Within DFT-PBE, TiNbC2 (R-3m) is found to have a volume of 10.7 Å^3/atom.